Simulation summary

zinc-blende InSb (space group F-43m), calcium incorporated on the indium sublattice, each chemical potential set to the energy per atom of the pure element by rev-vdW-DF2 with HSE06 band edges (remark: an unsure finite-size correction; not checked against measurements) -> midgap formation energy -0.43 eV, defect charge state q (EF at midgap) -1 e
diamond-cubic Ge, single vacancy neighboring a substitutional arsenic atom, at the measured lattice, charge -2, spin 1/2, about Cs symmetry, nucleus: Ge with 3 Ge at 2.48 to 2.53 Å, with the most spin, mean of 2 alike by HSE (remark: probably depends on the cell's size; sensitive to the k-mesh; the isotropic part lacks core polarization) -> ⁷³Ge Fermi contact hyperfine interaction -177 MHz, ⁷³Ge dipolar hyperfine constant T (A∥ = a_iso + 2T) -6.68 MHz
thermal ALD of W on W(110) from W(CO)6, then O3, doses: 10 Pa for 2 s then 100 Pa for 10 s, with 5 s purges by a mean-field microkinetic model on r2SCAN+rVV10//rev-vdW-DF2 (worse than guessing on published processes) (remark: this model missed its lab check; the growth of metal is probably false, as such processes give oxides; the model has no sink for the precursor's carbon, so any that stays limits growth; saturation is unsure, as dense layers rebuild the surface; self-limited growth, with solid W17O47 favoured) -> net GPC (W, 200 °C) 1.0 atoms/nm²
TiSi2 (space group Cmcm), Cl migration by the interstitial mechanism, on the way Cl takes a site of Si and pushes that atom out by r²SCAN (remark: not checked against measurements; one hop wasn't confirmed by a DFT saddle, so a barrier may be higher; reaching this path from the most stable site may cost more) -> Em in the (010) plane (w/o ZPE) 0.92 eV, energy barrier to diffusion parallel to the (010) plane including zero-point vibrational energy 0.88 eV
fluorinated α-Al2O3(0001), with 10.2 F per nm², ligand transfer F* + Al(CH3)3 → CH3* + AlF(CH3)2, which hands CH3 to a top Al atom (originally bonded to 2 O and 2 F; already with 2 CH3 in place of as many F), 1.37 nm² cell by RPBE//r2SCAN+rVV10 (remark: not checked against measurements; other bonds change too; the product has a lower form; the starting surface has a lower form) -> energy of the separated products relative to the separated reactants 3.40 eV, energy to desorb the gaseous product 1.40 eV
cubic CoSi (space group P213), substrate-free layer, 0.76 nm thick, parallel to the (111) plane, top surface Co-terminated (cut 0.71 Å above the next Si layer), bottom surface different, 12 atomic layers, ordered O coverage of 3 nm⁻² on the top surface only by r²SCAN (remark: not checked against measurements; magnetic here, unlike the bulk, perhaps spuriously) -> [E(slab + n O) − E(slab) − (n/2) E(O2)]/n without ZPE -3.51 eV
interstitial iridium impurity in amorphous hydrogenated carbon (a-C:H, 36% H), Fermi level at the middle of the band gap by HSE06 on r2SCAN geometries (remark: not checked against measurements; the glass is a bond-switching model; charge or spin leaves the guest in some cells) -> thermodynamically stable charge state 0.00 e
exchange reaction WH(O)F3(g) + SiH4(g) → WH2(O)F2(g) + SiH3F(g) by ωB97M-V//ωB97X-D3(BJ) (remark: not checked against measurements) -> molar reaction enthalpy ΔrH at T = 298 K -9.7 kJ mol⁻¹, free enthalpy of reaction ΔrG at 100 °C and 1 bar -16.3 kJ mol⁻¹, free enthalpy of reaction ΔrG at 200 °C and 1 bar -18.0 kJ mol⁻¹, free enthalpy of reaction ΔrG at 300 °C and 1 bar -19.5 kJ mol⁻¹, free enthalpy of reaction ΔrG at 400 °C and 1 bar -21.1 kJ mol⁻¹
interstitial H in amorphous InGaZnO4 of low density (5.53 g/cm³), mean over sites by HSE06 (relaxed in HSE06) + transition-state theory with r2SCAN prefactors (remark: a learned potential made the glass; not checked against measurements; in r2SCAN it would probably ionise first at some sites) -> common logarithm of the jump frequency in s⁻¹ for the lowest-barrier H migration step among metal cations, charge state -1, at 100 °C 1.6, common logarithm of the jump frequency in s⁻¹ for the lowest-barrier H migration step among metal cations, charge state -1, at 250 °C 4.9, common logarithm of the jump frequency in s⁻¹ for the lowest-barrier H migration step among metal cations, charge state -1, at 400 °C 6.7
amorphous In-Ga-Zn-O (In:Ga:Zn = 5:1:6), Zn atom (with a share of the trapped electrons; neighbours O at 1.93, 2.08 and 2.13 Å; nearest metal Zn at 2.46 Å; 1.64 Å from the defect) at an O vacancy with one H 2.7 Å away (charge -1; as H on metal; the missing O was bonded to 1 In and 3 Zn; the metals nearest to the vacant site are Zn at 1.6 Å, Zn at 1.8 Å, In at 2.0 Å, Zn at 2.2 Å and Zn at 3.1 Å) by r²SCAN (remark: not checked against measurements; a learned potential made the glass; it may ionize in a larger cell; metals trap two of the electrons, and in HSE06 such forms are almost never as stable as charge +1; without the cell's charged background, about 0.2 eV higher per unit of positive charge; with the core hole its sign may differ) -> initial-state Zn 1s core-level shift (CLS) from the mean Zn binding energy in the defect-free film 0.67 eV, initial-state Zn 1s core-level binding energy shift relative to the same atom in the defect-free structure 0.54 eV
initially bare β-Si3N4(10-10), then modified (added HF: 6.8 per nm²), recoil ejection of SiF2 from the surface, individual trajectory after a 13.9 eV surface-normal kick toward the vacuum on SiF2 as a whole, linked to the slab by 2 Si–N bonds, its Si located 2.26 Å below the uppermost atom, 1.32 nm² cell at 0 K by r2SCAN molecular dynamics -> ΔE_pot(t = 8.44 fs) 2.03 eV, ΔE_pot(t = 17.39 fs) 4.93 eV, ΔE_pot(t = 30.89 fs) 8.84 eV, ΔE_pot(t = 50.39 fs) 10.82 eV, ΔE_pot(t = 80.39 fs) 10.75 eV, ΔE_pot(t = 113.39 fs) 10.07 eV
amorphous In-Zn oxide (In:Zn = 5:1), O atom (bonded to 4 In; 3.00 Å from the defect) at an O vacancy (charge +2; the missing O was bonded to 3 In; nearest metals In at 2.1 Å, In at 2.1 Å, In at 2.7 Å, Zn at 3.0 Å and In at 3.8 Å) by LAK on r2SCAN geometries (remark: such values missed their lab check; a learned potential made the glass) -> ¹⁷O C_Q 2.47 MHz
cubic PtAl (space group P213), substrate-free layer, 3.9 nm thick, parallel to the (100) plane, 32 atomic layers, both surfaces Al/Pt-terminated and cut 0.92 Å above the next Al/Pt plane, T = 300 K, transport along the lower-conductivity in-plane <100> direction by PBEsol + non-self-consistent spin-orbit coupling on rescaled r2SCAN geometries (remark: not checked against measurements) -> ballistic-limit G/W 7.67 G₀/nm, ballistic conductance per unit cross-sectional area 0.153 ×10¹⁵ S/m², bulk-normalized ballistic conductance per area 0.772, ratio of electrical conductivity to that of the bulk for a common constant relaxation time 0.755
free-standing brookite TiO2 nanosheet with (210) faces and 4 cation layers, Miller indices referred to a 9.2 × 5.4 × 5.1 Å cell, 4 H2O adsorbed per 73 Å² surface cell on each side by r2SCAN+rVV10 (remark: not checked against measurements; sensitive to the arrangement of H) -> percent change in the distance between cation planes 1 and 2 with respect to the bulk (counting from the side with the higher vacuum level) 0.2 %, percent change in the distance between cation planes 2 and 3 with respect to the bulk (counting from the side with the higher vacuum level) -0.2 %, percent change in the distance between cation planes 3 and 4 with respect to the bulk (counting from the side with the higher vacuum level) 0.1 %
bulk BAs (F-43m) in which Te substitutes for 3.12% of the As (N_Te = 1.1×10²¹ cm⁻³), regularly spaced neutral dopants, constrained to the pristine r2SCAN cell, no SO coupling by r²SCAN (remark: the same calculation in HSE06 missed its lab check) -> computed ΔEg (undoped host, same electron density, jellium background) -0.010 eV, electron effective mass from the plasma frequency (undoped host in jellium, same n) 0.372 m₀, unscreened plasma energy ħω_p of the undoped host at the same electron density in jellium 2.06 eV
Ir(111), with a quarter layer of O in fcc hollows (2×2), after adsorbing 3.9 F per nm², removal of one surface atom as IrF(g), 1.02 nm² cell by RPBE//r2SCAN+rVV10 (remark: not checked against measurements; an upper bound) -> removal energy at the easiest site found, with any ligands taken from the surface 6.30 eV
a-Al2O3/a-InGaZnO4 stack, added N atom (bonded to 2 O at 1.31 to 1.48 Å with an angle of 108°; 0.4 Å into the amorphous Al2O3 from the interface) at an O vacancy with added N (charge +4; spin moment 1 μB; 0.4 Å into the amorphous Al2O3 from the interface) in a stack by HSE (remark: one small model of the interface; includes a wider rearrangement of the stack; an unsure alignment; atoms move off their sites; the passivant doesn't stay bonded at the defect) -> ground-state intrinsic atomic orbital (IAO) charge on the nitrogen atom 0.14 e
reaction H2* → 2 H* on Al/Co-terminated CoAl(110) precovered with 14.3 Al per nm², lateral cell area: 0.91 nm² by optB88-vdW//rev-vdW-DF2 (remark: the same calculation in rev-vdW-DF2 missed its lab check on clean surfaces' barriers; an adsorbed state may be short-lived) -> intrinsic activation energy of the surface step, from the adsorbed reactant 0.70 eV
S diffusion into the Ta(110) surface, from the most stable adsorbed state of S to its most stable absorbed state at depth ≤ 2.15 Å, at 1.6 atoms/nm² by rev-vdW-DF2 (remark: not checked against measurements; the saddle leads to a state with a displaced host atom) -> Ea (overall, without ZPE) 3.33 eV, ZPE(TS) − ZPE(IS) 0 eV, attempt frequency at 300 °C 2.1e+12 s⁻¹
TiN(111):O (full layer at next-N sites) with H on 1 in 3 O, band of the skeletal bend at Ti bonded to three N and three O (mixed with the motion of the slab's own bonds; 4 modes per cell), A_cell = 0.9 nm² by r2SCAN+rVV10 (remark: such values missed their lab check in r2SCAN+rVV10; an idealized termination; less sure, as it couples to atoms that were held) -> lowest harmonic frequency in the band 304 cm⁻¹, ω_harm (highest mode of the band) 320 cm⁻¹
1.9 Cl/nm² adsorbed on the initially bare 4H-SiC (11-20) surface, removal of one surface atom as SiCl(g), A = 1.07 nm² per surface cell by HSE06//r2SCAN+rVV10 (remark: not checked against measurements; an upper bound) -> removal energy at the easiest site found, with any ligands taken from the surface 5.52 eV
monoclinic (P21/c) HfO2 with Ga on 9.38% of the cation sites and V on 9.38% of the cation sites, stress-free, one quasi-random Hf26Ga3V3O64 cell by HSE (remark: not checked against measurements) -> computed band gap (counting any defect levels) 3.62 eV
Tm-doped monoclinic HfO2 (P21/c) with Tm on 6.25% of cation sites and charge-compensating vacancies on 1.56% of O sites, fully relaxed, single Hf30Tm2O63 SQS by LDA -> mean static relative permittivity at constant strain 17.2, minimum principal value of the static relative permittivity tensor at fixed strain 14.2, second-largest principal static permittivity at constant strain 17.9, greatest principal value of the static relative permittivity tensor at zero strain change 19.4
Si–O bond scission in SiF3-OSiH3, a molecular model of SiO2, via acidic hydrolysis with H3O⁺ in water, explicit solvation by 4 further H2O, 1 mol dm⁻³ etchant, by an associative mechanism by ωB97M-V/C-PCM//B3LYP-D4 (remark: this method missed its lab check; probably too high, as the hydronium must stay beside the bond) -> ΔG of the reactant complex vs. separated reactants (25 °C) 33.8 kJ mol⁻¹, Gibbs energy of activation Δ‡G for TS1 measured from the isolated reactants (formation of the Si-O bond, 25 °C) 52.9 kJ mol⁻¹, G(first intermediate, adduct) − G(separated reactants) at 25 °C 51.1 kJ mol⁻¹, Gibbs free energy change from the isolated reactants to the second transition state (involving 2 H transfers) at 25 °C 68.6 kJ mol⁻¹, Gibbs free energy of the second intermediate (adduct) relative to the separated reactants at 25 °C 53.5 kJ mol⁻¹, ΔG‡ for Si-O bond cleavage via TS3 measured from the separated reactants at 25 °C 59.0 kJ mol⁻¹